Calculated properties

## Cs2NaScH6 (cesium sodium scandium hydride), (110)-oriented slab, approximately 9 Å thick, with Br on the outermost H sites
HSEsol results
ionization energy: 5.43 eV

## orthorhombic TlTaSe3 (thallium tantalum selenide) (#62), (001) surface, 7.4 Å thick
r2SCAN results
ionization energy: 5.30 eV

## Mg2TaN3, (100) film, about 10 Å thick ({11-20} on the underlying hexagonal axes), with Zn for the outermost Mg
vdW-DF results
ionization energy: 5.84 eV

## orthorhombic lead(II) oxide (#62), atomically thin sheet, 2 monolayers
r²SCAN+rVV10 results
ionization energy: 4.89 eV

## tetragonal Cu2CrS4 (copper chromium sulfide) (#121), atomically thin sheet, 3 monolayers
r²SCAN-L results
ionization energy: 5.48 eV

## rhombohedral hafnium diselenide (#166), atomically thin sheet, 4 monolayers
HSE12 results
ionization energy: 6.26 eV

## MnNiF6 (R-3), (11-20) surface, 12.4 Å film
HISS results
ionization energy: 9.79 eV

## Hf3Ti2S4Se6, atomically thin sheet
PBEsol results
ionization energy: 5.53 eV

## tetragonal VSnO4 (vanadium tin oxide) (#109), (110) surface, 9.2 Å thick
HSE06 results
ionization energy: 6.65 eV

## Sc2O2ClBr, selenium dopant on a bromine site in a sheet, on 1 of 4 sublattice sites
MS-PBEl results
remark: doubtful
ionization energy: 6.86 eV

## hexagonal lanthanum fluoride selenide (#194), (11-20) surface, 6.3 Å thick
HSE06 results
ionization energy: 5.15 eV

## trigonal SrPtWO6 (strontium platinum tungsten oxide) (#149), (11-20) surface, 5.2 Å thick
PBEsol results
remark: doubtful: a missing or small moment may come from starting with too little spin, or none
ionization energy: 5.95 eV

## monoclinic InSe2 (indium selenide) (#12), atomically thin sheet, 1 ML
rVV10 results
ionization energy: 5.66 eV

## GaAl2As3 (P63mc), (10-10) surface, 10.4 Å film
PBEsol results
ionization energy: 5.20 eV

## monoclinic Ag2Cu2TeO6 (#12), (010) surface, 8.8 Å thick
r2SCAN results
remark: not the ground state
ionization energy: 5.26 eV

## Hf3TiS2Se6 (C2/m), sheet, 1 layer
optPBE-vdW results
ionization energy: 5.68 eV

## scheelite lutetium niobate, (001) surface, 5.4 Å thick
r2SCAN results
ionization energy: 7.67 eV

## orthorhombic BaMgS2 (barium magnesium sulfide) (#62), (100) surface, 10.7 Å thick
EV93 results
ionization energy: 4.84 eV

## monoclinic ordered Cd0.6Zn0.4S (#5), (100) surface, 17.9 Å thick
EV93 results
ionization energy: 5.70 eV

## trigonal manganese antimonate (#162), (11-20) surface, 7.8 Å thick
HSE06 results
ionization energy: 7.16 eV

## RbNaMgO2 (C2/c), (001) surface, 6.9 Å film
HSE06 results
ionization energy: 4.35 eV

## GaAl2PSb2 (Cm), (010) surface, 4.2 Å film
HSEsol results
ionization energy: 5.74 eV

## tetragonal AgCuAl2Se4 (silver copper aluminum selenide) (#121), (100) surface, 5.6 Å thick
r²SCAN+D3(BJ) results
ionization energy: 5.74 eV

## cadmium iodide, atomically thin sheet
HISS results
ionization energy: 7.37 eV

## In4Se3S (Pm), sheet, 2 layers
HSE12 results
remark: doubtful
ionization energy: 6.35 eV

## monoclinic Cd4HgSeTe4 (#8), (010) surface, 9.1 Å thick
LDA results
ionization energy: 5.37 eV

## RhSbS3, atomically thin sheet
PBEsol results
ionization energy: 5.00 eV

## orthorhombic ordered Sn0.25Ge0.75 (#25), (110) surface, 10.6 Å thick hydrogen-passivated film
r2SCAN results
ionization energy: 4.65 eV

## tetragonal ordered CdSe0.2Te0.8 (#119), (100) surface, 4.5 Å thick
HSE03 results
ionization energy: 5.77 eV

## Sr5N2S2 (C2/m), (010) surface, 7.3 Å film
PBEsol results
ionization energy: 2.97 eV

## lead dioxide, (010)-oriented slab, ≈15-Å-thick layer
PBEsol results
ionization energy: 7.32 eV

## tetragonal RbCl2 (rubidium chloride) (#139), (100) surface, 6.7 Å thick
LDA results
ionization energy: 5.25 eV